crystal, symmetry, theory, ΔHf [eV per atom]
Ta3Nb4N7, No. 38, r²SCAN, -1.34